DFT results

| formula | system | method | remark | ionization potential [eV] |
|---|---|---|---|---|
| Hf₃Zr₂S₁₀ | freestanding sheet, uniaxial Δa/a_0 = +1%, with a the shortest lattice vector | PBEsol | - | 6.3 |
| SnPt2Se6 | sheet | r2SCAN | - | 5.8 |
| Al₄Te₂SeS | freestanding sheet | r2SCAN | doubtful | 5.4 |
| Bi₂Se₂Te | freestanding sheet | PBE | - | 6.0 |